First-principles data

Crystal; Space group; Theory; Result; experimental value
rhombohedral Ga2Al5As4Bi3; R3m; PBEsol; "elastic stiffness coefficient c44 24.83 GPa; VRH Poisson's ratio 0.282; longitudinal wave velocity of the polycrystalline aggregate 4.145 km/s; speed of sound (shear waves, polycrystal) 2.284 km/s; Θ_D (elastic) 254.3 K"; -
ZnGaNO; Pca21; PBE0; "calculated E_g (direct) 3.323 eV; median of the energy distribution of optical transitions 10.34 eV"; -
Ga4BSbAs4; Imm2; PET-OMAD-S (machine-learned potential); enthalpy of formation -0.1 eV/atom; -
MgCu2-type Zn2Zr; -; r2SCAN; "density 7.447 g/cc; mean distance to the closest neighbouring atom 2.746 Å; lattice parameter a 7.343 Å; Zn-site bond length averaged over the 6 nearest neighbours 2.596 Å"; density 7.16 g/cm³ (cubic), a = 7.41 Å (cubic)